Calculated properties

When the (010) surface of SrHN [Pnma] (9.7 Å film) is calculated with LDA, the calculated band gap is 1.34 eV.
We ran vdW-DF3-opt2 on the point defect W<sub>Ir</sub> in Nb<sub>3</sub>Ir [Pm-3n, #223] (1-in-8 replacement) (remark: doubtful: it includes the strain energy of another functional's geometry) and found that its substitution energy is 1.54 eV.
We ran HISS+SOC on the (110) surface of TaNbVW [F-43m] (6.7 Å film) and found that its calculated band gap is 0.00 eV.
We ran vdW-DF3-opt2 on Mg<sub>7</sub>CuPb<sub>4</sub> [Imm2, #44] (two dopants in close proximity) and found that its density of states within about 0.4 eV of the Fermi level is 0.235 states/eV per atom.
We ran PBEsol on Sr<sub>2</sub>Sc<sub>2</sub>Bi<sub>2</sub>S [I4/mmm, #139] and found that its elastic constant C33 is 91.80 GPa, its elastic constant C44 is 16.65 GPa, its Poisson's ratio (Hill average) is 0.267, its longitudinal speed of sound in a polycrystal is 3.773 km/s, its transverse speed of sound in a polycrystal is 2.127 km/s and its elastic Debye temperature is 230.7 K.
We ran r²SCAN on the (11-20) surface plane of Pt<sub>2</sub>CuZn [R-3m, #166] (6.9 Å thick) and found that its surface energy is 1.79 J/m².
When the point defect Co<sub>Fe</sub> in FeCu<sub>4</sub>S<sub>4</sub> [I-42m, #121] (1-in-4 replacement) is calculated with r²SCAN, the substitution energy is 0.74 eV.
When the point defect v<sub>N</sub><sup>0</sup> (next to 2 Al and 2 Ga) in ordered Ga<sub>0.25</sub>Al<sub>0.75</sub>N [P-4m2, #115] (32-site supercell) is calculated with LDA (remark: doubtful), the net spin moment of the cell is 0.000 μB and the largest spin moment on one atom is 0.000 μB.
We ran BEEF-vdW on Fe<sub>7</sub>Ga<sub>3</sub> [C2/m, #12] and found that its net magnetic moment is 1.59 μB per atom.
When YScTe [P4/nmm, #129] is calculated with PBEsol (remark: without LO-TO splitting), the highest zone-center phonon frequency is 271 cm⁻¹.
When a neutral C vacancy (site 3 of 3) in HfNb5C3N3 [P3m1] (48-atom cell, from the pure elements) is calculated with vdW-DF3-opt1 (remark: doubtful: it includes the strain energy of another functional's geometry), the formation energy is 1.22 eV.
When the point defect H<sub>i</sub><sup>0</sup> in CdSb<sub>2</sub>O<sub>6</sub> [P-31m, #162] (relative to the pure elements, supercell of 27 atoms) is calculated with PBEsol, the formation energy is -0.05 eV.
We ran rev-vdW-DF2 on Mg3PdGa2Al3 [P-62m] (remark: doubtful: it includes the strain energy of another functional's geometry) and found that its formation energy is -0.33 eV per atom.
When Ta<sub>2</sub>Ni<sub>3</sub>PdAu<sub>2</sub> [C222, #21] is calculated with r²SCAN, the density of states within about 0.4 eV of the Fermi level is 0.711 states/eV per atom, the shear modulus (Hill average) is 59.59 GPa, the Young's modulus (Hill average) is 164.3 GPa, the energy of mixing from TaPd2Au and TaNi2Au in the I4/mmm structure is 32.33 meV/atom, the Poisson's ratio (Hill average) is 0.378 and the longitudinal speed of sound in a polycrystal is 4.496 km/s.
We ran PBEsol+DMFT on the point defect Pd<sub>Mo</sub> (site 2 of 2) in beta-magnesium molybdate (1-in-4 replacement) and found that its largest lasting moment of a d shell in the paramagnet is 0.019 μB and its largest instantaneous moment of a d shell is 1.281 μB.
We ran rSCAN on the point defect S<sub>C</sub> in Hf<sub>2</sub>TlC [P6<sub>3</sub>/mmc, #194] (x_S = 25%) and found that its density of states within about 0.4 eV of the Fermi level is 0.346 states/eV per atom.
We ran PBEsol on Si3Ge2C [Cmc21] and found that its volume is 16.8 Å³ per atom.
When KInSe [Cmcm, #63] is calculated with PBEsol, the lowest optical phonon at the zone centre (negative if imaginary) is 50.31 cm⁻¹.
When the (100) surface of BaCaCdPAs [Cmc21] (8.7 Å film) is calculated with HSEsol, the calculated band gap is 1.30 eV.
We ran PBEsol on the (010) surface plane of anticotunnite lithium sulfide (5.6 Å thick) and found that its calculated band gap is 3.04 eV.
When the (001) surface plane of TlFeBr<sub>3</sub> [Pnma, #62] (22.6 Å thick) is calculated with HSE06, the net magnetic moment is 0.80 μB per atom.
When Ba<sub>2</sub>MgAu<sub>3</sub>Zn<sub>4</sub> [P-4m2, #115] is calculated with PBEsol, the density of states within about 0.4 eV of the Fermi level is 0.537 states/eV per atom.
We ran PBEsol on Ti<sub>2</sub>Sn [P6<sub>3</sub>/mmc, #194] and found that its density of states within about 0.4 eV of the Fermi level is 0.911 states/eV per atom.
When the (10-10) surface plane of AuNiBi<sub>2</sub> [P-3m1, #164] (3.8 Å thick) is calculated with HSEsol+SOC (remark: doubtful), the work function is 4.35 eV.